{"compound": "TiN(111) with a full O overlayer on the next-layer N sites, a third of it H-terminated, carrying O-MoOCl₃* from MoOCl₄ + O-H* → O-MoOCl₃* + HCl", "system": "H2 adsorbed, 0.93 nm² of surface per supercell", "method": "r²SCAN+rVV10", "remark": "the precursor's own reaction is doubtful", "shortest distance from the molecule's H to the surface's O [Å]": 2.60, "Bader charge of the adsorbate [e]": 0.00}
{"compound": "dried amorphous SiO₂ surface exposing strained Si sites (free OH density 1.4 nm⁻²)", "system": "reaction O-H* + Hf(NMe2)4 → O-Hf(NMe2)3* + HNMe2 (Hf(NMe2)4 = tetrakis(dimethylamido)hafnium) at a full inhibitor layer of aniline (bound by aniline → C6H6N* + H*; 1.4 per nm²), 1.45 nm² of surface per supercell", "method": "r²SCAN+rVV10", "remark": "not checked against measurements; one patch of a glass that a learned potential made; the slab has a lower form", "reaction energy before product desorption, relative to the separated reactants [eV]": -1.73, "reaction energy from the separated reactants to the separated products [eV]": -1.53}
{"compound": "clean Cu(111) vs. amorphous Ta₂O₅ with 4.7 OH/nm²", "system": "initial uptake of (cyclopentadienyl)trimethoxohafnium with no inhibitor, p_precursor = 10 Pa", "method": "transition-state theory on r²SCAN+rVV10 (no better than guessing on published processes)", "remark": "this method missed its lab check on sticking probabilities; first steps on ideal surfaces, not a film's selectivity; one patch of a glass that a learned potential made; the slab has a lower form; this approach missed its lab check on selectivity", "lg of the substrate-to-substrate uptake rate ratio, Cu(111) divided by Ta₂O₅, T = 150 °C": -1.2}
{"compound": "w-CoO(0001) with a bridging OH density of 5.7 × 10¹⁴ cm⁻² (Co native oxide model)", "system": "reaction C3H9OSi* + H* → C3H10OSi at a full inhibitor layer of (dimethylamino)trimethylsilane (bound by SiMe3(NMe2) + H* → SiC3H9* + C2H7N; 2.8 per nm²), 1.40 nm² of surface per supercell", "method": "rev-vdW-DF2//r²SCAN+rVV10", "remark": "r2SCAN+rVV10 missed its lab check on layers' densities and losses; the saddle may be that of another motion; this method nearly closes the oxide's gap", "activation energy [eV]": 0.87}
{"compound": "amorphous WO3 with 4.1 OH per nm² (a model of tungsten's native oxide), carrying the product of Ru(PhEt)(Et-chd) → Ru(PhEt)* + Et-chd", "system": "reaction Ru(PhEt)* + H2 → RuH(PhEt)* + H* (with that H on an atom that held the fragment), 1.46 nm² cell", "method": "HSE06-D3(BJ)//r²SCAN+rVV10", "remark": "not checked against measurements; its electronic state is in doubt; one patch of a glass that a learned potential made; the precursor's own reaction is doubtful", "reaction energy before product desorption, relative to the separated reactants [eV]": -0.35}
{"compound": "bare TaN(100) (cubic, distorted)", "system": "reaction Hf(OiPr)4 → C12H27HfO4* + H* (by C-H scission, with the H going to the surface's N; Hf(OiPr)4 = tetraisopropoxohafnium), lateral cell area 1.54 nm², under 10 Pa of gas", "method": "transition-state theory on r²SCAN+rVV10", "remark": "this method missed its lab check on sticking probabilities; a structure isn't fully relaxed; the ideal slab's distortion is peculiar to this cell; with estimated vibrations", "log10 of the pre-exponential factor for the reaction from the adsorbed state in s⁻¹ at 250 °C": 12.1, "log10 of the first-order rate constant for reaction of the adsorbed species, in s⁻¹, at 250 °C": 0.0}
{"compound": "bare Ru(0001) slab", "system": "bis(ethylcyclopentadienyl)ruthenium adsorbed on a full inhibitor layer of phenylphosphonic acid (bound by PhPO3H2 → PC6H6O3* + ½ H2; 1.9 per nm²), less one molecule per cell,, 1.57 nm² of surface per supercell", "method": "r²SCAN+rVV10", "minimum distance between ruthenium atoms of the molecule and surface ruthenium atoms [Å]": 2.48, "elevation of the precursor's Ru above the highest non-hydrogen atom of the undisturbed layer [Å]": -2.2, "Bader charge of the adsorbate [e]": -0.17}
{"compound": "bare Mo(110) slab", "system": "MoO2Cl2 adsorbed on a full inhibitor layer of CF3C2H4SH (bound by CF3C2H4SH → C3H4SF3* + ½ H2; 5.9 per nm²), 1.54 nm² of surface per supercell", "method": "rev-vdW-DF2//r²SCAN+rVV10", "remark": "not checked against measurements; it binds more strongly between the inhibitors; its electronic state is in doubt", "non-dissociative adsorption energy (negative if bound) [eV]": -0.23}
{"compound": "H-passivated Ge(100)-2×1 with each dimer atom bonded to one H", "system": "reaction AsH3 → AsH2* + H*, lateral cell area 1.28 nm², under 10 Pa of gas", "method": "transition-state theory on ωB97M-V//r²SCAN+rVV10", "remark": "r2SCAN+rVV10 missed its lab check on sticking probabilities; with estimated vibrations", "log10 of the first-order rate constant for reaction of the adsorbed species, in s⁻¹, at 250 °C": -11.0}
{"compound": "amorphous TiO2 with 4.1 OH per nm², carrying the product of O-H* + Ru(C6H6)(chd) → O-Ru(C6H6)(chd·H)*", "system": "reaction Ru(C6H6)(chd·H)* + H2 → RuH(C6H6)(chd·H)* + H* (with that H on an atom that held the fragment), 1.46 nm² cell, gas at 10 Pa", "method": "transition-state theory on r²SCAN+rVV10", "remark": "not checked against measurements; a by-product's leaving isn't counted; a lower path may exist; a product has no bond to the surface, and might desorb; one patch of a glass that a learned potential made; other bonds change too; the product can fall back, so it assumes a further step that takes 1 s; with estimated vibrations", "log10 of the net rate per site in s⁻¹ at 150 °C, for this reaction in the absence of competing ones": -9.2, "log10 of the net rate per site in s⁻¹ at 250 °C, for this reaction in the absence of competing ones": -9.1, "log10 of the net rate per site in s⁻¹ at 350 °C, for this reaction in the absence of competing ones": -9.1, "log10 of the net rate per site in s⁻¹ at 450 °C, for this reaction in the absence of competing ones": -9.1}
{"compound": "bare W(110) slab", "system": "reaction [C4H9S]* + AlCl3 → Cl* + [C4H9S]AlCl2* at a full inhibitor layer of butanethiol (bound by BuSH → C4H9S* + ½ H2; 6.1 per nm²), less one molecule per cell,, lateral cell area 1.48 nm², under 10 Pa of gas", "method": "transition-state theory on optB88-vdW//r²SCAN+rVV10", "remark": "not checked against measurements; from a constrained structure, not a true saddle; other bonds change too; the reference layer relaxed to a lower form; the top may be a constrained point on the way into the layer; with estimated vibrations", "base-10 logarithm of the reverse rate coefficient in s⁻¹ at 250 °C": 0.2}
{"compound": "amorphous MoO3 with 4.1 OH per nm² (a model of molybdenum's native oxide), carrying the product of O-H* + MoF6 → O-MoF5* + HF", "system": "reaction MoF5* + H2 → MoHF4* + HF, 1.46 nm² cell, gas at 10 Pa", "method": "transition-state theory on r²SCAN+rVV10", "remark": "not checked against measurements; from a constrained structure, not a true saddle; one patch of a glass that a learned potential made; the precursor's own reaction is doubtful; with estimated vibrations", "Arrhenius activation energy E_a with the adsorbed state as initial state, T = 250 °C [eV]": 1.45, "log10 of the pre-exponential factor for the reaction from the adsorbed state in s⁻¹ at 250 °C": 11.5, "log10 of the first-order rate constant for reaction of the adsorbed species, in s⁻¹, at 250 °C": -2.5, "log10 of the fraction of impinging molecules that react at 250 °C": -15.2}
{"compound": "amorphous HfO₂ surface with an OH density of 6.7 nm⁻²", "system": "HfCl4 adsorbed on a full inhibitor layer of butyltrihydroxysilane (bound by Si(nBu)(OH)3 + OH* → SiC4H11O3* + H2O; 4.2 per nm²), less one molecule per cell,, 1.19 nm² of surface per supercell", "method": "HSE06-D3(BJ)//r²SCAN+rVV10", "remark": "not checked against measurements; one patch of a glass that a learned potential made; the reference layer relaxed to a lower form", "non-dissociative adsorption energy (negative if bound) [eV]": -1.69}
{"compound": "H/Si₀.₅Ge₀.₅(100)-(2×1) (two H per dimer, one on each atom)", "system": "reaction PH2(tBu) → PH2* + tBu* (opening one of the surface's Si-Ge bonds; PH2(tBu) = (tert-butyl)phosphine), lateral cell area 1.22 nm², under 10 Pa of gas", "method": "transition-state theory on rev-vdW-DF2//r²SCAN+rVV10", "remark": "this method missed its lab check on sticking probabilities; a lower path may exist; one random arrangement of the alloy; with estimated vibrations", "log10 of the net rate per site in s⁻¹ at 150 °C, for this reaction in the absence of competing ones": -20.8, "log10 of the net rate per site in s⁻¹ at 250 °C, for this reaction in the absence of competing ones": -16.8, "log10 of the net rate per site in s⁻¹ at 350 °C, for this reaction in the absence of competing ones": -14.1, "log10 of the net rate per site in s⁻¹ at 450 °C, for this reaction in the absence of competing ones": -12.6}
{"compound": "bare Pt(111)", "system": "reaction MoCl5 → MoCl4* + Cl* at a full inhibitor layer of pyridine (bound by pyridine → C5H4N* + ½ H2; 4.2 per nm²), 1.67 nm² cell", "method": "rev-vdW-DF2//r²SCAN+rVV10", "remark": "not checked against measurements; a product has no bond to the surface, and might desorb", "reaction energy before product desorption, relative to the separated reactants [eV]": -0.99}
{"compound": "Si₀.₅Ge₀.₅(100)-(2×1) with two H per dimer, one on each atom, compared with amorphous SiO₂ at 4.1 OH per nm²", "system": "initial uptake of RuO4 with no inhibitor, p_precursor = 10 Pa", "method": "transition-state theory on rev-vdW-DF2//r²SCAN+rVV10 (no better than guessing on published processes)", "remark": "this method missed its lab check on sticking probabilities; first steps on ideal surfaces, not a film's selectivity; one patch of a glass that a learned potential made; the limits are for a further step that takes 1 s or no time; the slab has a lower form; this approach missed its lab check on selectivity", "lower-bound Δlog₁₀(uptake rate) at 150 °C (H-terminated SiGe minus SiO₂)": 12.1, "lower-bound Δlog₁₀(uptake rate) at 250 °C (H-terminated SiGe minus SiO₂)": 10.4, "lower-bound Δlog₁₀(uptake rate) at 350 °C (H-terminated SiGe minus SiO₂)": 9.1, "upper bound on log₁₀[r_uptake(H-terminated SiGe)/r_uptake(SiO₂)] at T = 150 °C": 24.6, "upper bound on log₁₀[r_uptake(H-terminated SiGe)/r_uptake(SiO₂)] at T = 250 °C": 22.8, "upper bound on log₁₀[r_uptake(H-terminated SiGe)/r_uptake(SiO₂)] at T = 350 °C": 21.4}
{"compound": "amorphous Al₂O₃ surface with an OH density of 7.2 nm⁻²", "system": "reaction O-H* + RuO4 → O-RuO3(OH)*, lateral cell area 1.11 nm², under 10 Pa of gas", "method": "transition-state theory on rev-vdW-DF2//r²SCAN+rVV10", "remark": "this method missed its lab check on sticking probabilities; includes a surface proton's move; one patch of a glass that a learned potential made; the slab has a lower form", "Arrhenius activation energy E_a with the adsorbed state as initial state, T = 250 °C [eV]": 1.41, "log10 of the first-order rate constant for reaction of the adsorbed species, in s⁻¹, at 250 °C": -1.7, "log10 of the forward turnover frequency in s⁻¹ at 250 °C, neglecting the reverse reaction": -7.9}
{"compound": "amorphous Si₂N₂O surface terminated with 1.7 NH₂, 3.4 OH and 3.4 NH groups per nm²", "system": "tricarbonyl(2,3-dimethylbutadiene)ruthenium adsorbed, 1.18 nm² of surface per supercell", "method": "transition-state theory on HSE06-D3(BJ)//r²SCAN+rVV10", "remark": "not checked against measurements; one patch of a glass that a learned potential made; the slab has a lower form", "Arrhenius activation energy E_a,des for desorption of the intact molecule, T = 250 °C [eV]": 0.77, "lg(k_des/s⁻¹), molecular desorption, T = 150 °C": 9.5, "lg(k_des/s⁻¹), molecular desorption, T = 250 °C": 11.3, "lg(k_des/s⁻¹), molecular desorption, T = 350 °C": 12.5}
{"compound": "amorphous InGaZnO₄ surface with an OH density of 6.9 nm⁻²", "system": "bis(ethylbenzene)molybdenum adsorbed, 1.16 nm² of surface per supercell", "method": "transition-state theory on rev-vdW-DF2//r²SCAN+rVV10", "remark": "not checked against measurements; an electron probably moves on adsorption; one patch of a glass that a learned potential made; the slab has a lower form", "Arrhenius activation energy E_a,des for desorption of the intact molecule, T = 250 °C [eV]": 1.12, "lg(k_des/s⁻¹), molecular desorption, T = 150 °C": 4.8, "lg(k_des/s⁻¹), molecular desorption, T = 250 °C": 7.4, "lg(k_des/s⁻¹), molecular desorption, T = 350 °C": 9.1, "lg(k_des/s⁻¹), molecular desorption, T = 450 °C": 10.3}
{"compound": "(0001) facet of hexagonal La₂O₃ bearing 10.0 hydroxyl (OH) groups per square nanometer", "system": "reaction Ru(tmm)(CO)3 → Ru(tmm)(CO)2* + CO (Ru(tmm)(CO)3 = tricarbonyl(trimethylenemethane)ruthenium) at a full inhibitor layer of butanethiol (bound by BuSH + OH* → C4H9S* + H2O; 5.8 per nm²), less one molecule per cell,, lateral cell area 1.20 nm², under 10 Pa of gas", "method": "transition-state theory on HSE06-D3(BJ)//r²SCAN+rVV10", "remark": "not checked against measurements; from a constrained structure, not a true saddle; the slab has a lower form; the surface has many forms, and lower ones may exist; with estimated vibrations", "log10 of the first-order rate constant for reaction of the adsorbed species, in s⁻¹, at 250 °C": -25.6}
{"compound": "CoSi₂(111) terminating in a Si-Co-Si sandwich layer, without adsorbates", "system": "HfCl4 adsorbed on a full inhibitor layer of aniline (bound by aniline → C6H6N* + H*; 3.6 per nm²), less one molecule per cell,, lateral cell area 1.10 nm², under 10 Pa of gas", "method": "transition-state theory on rev-vdW-DF2//r²SCAN+rVV10", "remark": "not checked against measurements; with estimated vibrations", "log10(θ) at adsorption-desorption equilibrium for the intact molecule, 250 °C, reactions ignored": -4.0}
{"compound": "amorphous Si₃N₄ with 4.3 NH₂ and 4.3 NH per 100 Å² of surface", "system": "reaction N-H* + Cu(dmap)2 → N-Cu(dmap)* + Hdmap (Cu(dmap)2 = bis(1-dimethylamino-2-propoxo)copper), lateral cell area 2.33 nm², under 10 Pa of gas", "method": "transition-state theory on HSE06-D3(BJ)//r²SCAN+rVV10", "remark": "r2SCAN+rVV10 missed its lab check on sticking probabilities; its edge-sharing tetrahedra may be unusually reactive; one patch of a glass that a learned potential made; the slab has a lower form", "Arrhenius activation energy E_a with the adsorbed state as initial state, T = 250 °C [eV]": 0.66, "log10 of the first-order rate constant for reaction of the adsorbed species, in s⁻¹, at 250 °C": 5.4, "base-10 logarithm of the reverse rate coefficient in s⁻¹ at 250 °C": 10.8, "log10 of the fraction of impinging molecules that react at 250 °C": -0.4}
{"compound": "bare Rh(111) slab", "system": "bis(ethylcyclopentadienyl)ruthenium adsorbed on a full inhibitor layer of aniline (bound by aniline → C6H6N* + ½ H2; 3.0 per nm²), less one molecule per cell,, lateral cell area 0.99 nm², under 10 Pa of gas", "method": "transition-state theory on r²SCAN+rVV10", "remark": "not checked against measurements; r2SCAN+rVV10's magnetism here may be an artefact; with estimated vibrations", "log10(θ) at adsorption-desorption equilibrium for the intact molecule, 250 °C, reactions ignored": -3.9}
{"compound": "bare Co(0001) slab", "system": "reaction HfCp2Cl2 → C10H9Cl2Hf* + H* (by C-H scission; HfCp2Cl2 = dichlorobis(cyclopentadienyl)hafnium), 0.84 nm² of surface per supercell", "method": "optB88-vdW//r²SCAN+rVV10", "remark": "r2SCAN+rVV10 missed its lab check on barriers; crowded by its periodic images; the adsorbed molecule has a nearly broken bond", "E_TS − E_IS, with the adsorbed state as initial state (IS) [eV]": 0.86}